Q: What does r²SCAN+rVV10 give for the (20-23) surface of scandium monotelluride [P63/mmc] (remark: perhaps lowered by a distortion)?
A: The surface energy σ is 0.87 J/m².

Q: What does r2SCAN give for the (10-11) surface of Sc5MgGa3 [P63/mcm]?
A: The surface energy σ is 1.31 J/m².

Task: estimate the r2SCAN result for the (102) surface of AgZn2InS4 [I-4].
Answer: surface energy σ 0.50 J/m²

Q: What does r2SCAN give for the (100) surface of Nb4Pd5 [I4/mmm]?
A: The surface energy σ is 1.87 J/m².

Task: estimate the r2SCAN result for the (100) surface of AlN [Fm-3m].
Answer: surface energy σ 1.54 J/m²

Q: What does r2SCAN give for the (023) surface of Hf3PtN [Cmcm]?
A: The surface energy σ is 2.23 J/m².

Task: estimate the r2SCAN result for the (100) surface of Ba2AgGa7 [P-4m2].
Answer: surface energy σ 0.78 J/m²

Task: estimate the r2SCAN result for the (10-10) surface of Rh6Sn4B [P63/mmc].
Answer: surface energy σ 1.39 J/m²

Task: estimate the r2SCAN result for the (110) surface of NaNi4H8 [I-4m2] (no spin) (remark: perhaps lowered by a distortion).
Answer: surface energy σ 0.91 J/m²

Task: estimate the r2SCAN result for the (103) surface of TbMnSi [P4/nmm].
Answer: surface energy σ 1.59 J/m²

Q: What does r2SCAN give for the (331) surface of Co2RuGa [Fm-3m]?
A: The surface energy σ is 2.25 J/m².

Task: estimate the r²SCAN+rVV10 result for the (211) surface of zinc-blende CdSe [F-43m].
Answer: surface energy σ 0.61 J/m²

Task: estimate the r2SCAN result for the (102) surface of HfTaC [Pnma].
Answer: surface energy σ 2.84 J/m²

Task: estimate the r²SCAN+rVV10 result for the (103) surface of Ba3Sn2 [P43212].
Answer: surface energy σ 0.65 J/m²

Q: What does r2SCAN give for the (02-21) surface of Li2Ca2Cu15 [R-3m]?
A: The surface energy σ is 1.32 J/m².

Task: estimate the r2SCAN result for the (110) surface of Sc12Ni6Si [Im-3].
Answer: surface energy σ 1.38 J/m²

Task: estimate the r2SCAN result for the (0001) surface of LaPd5 [P6/mmm].
Answer: surface energy σ 1.52 J/m²

Q: What does r2SCAN give for the (10-12) surface of Sr5V3O12F [P63/m]?
A: The surface energy σ is 0.78 J/m².

Q: What does r2SCAN give for the (2-1-13) surface of Hf2Te3 [R-3]?
A: The surface energy σ is 0.58 J/m².

Task: estimate the r2SCAN result for the (20-1) surface of Ag2Al2TeS3 [C2].
Answer: surface energy σ 0.44 J/m²

Q: What does r2SCAN give for the (011) surface of HfAsSe [Immm]?
A: The surface energy σ is 0.50 J/m².

Task: estimate the r2SCAN result for the (010) surface of perovskite CaTcO3.
Answer: surface energy σ 1.47 J/m²

Q: What does r2SCAN give for the (11-2) surface of ZrNb5C4 [C2/m]?
A: The surface energy σ is 2.08 J/m².

Q: What does r²SCAN+rVV10 give for the (110) surface of rutile germania?
A: The surface energy σ is 1.47 J/m².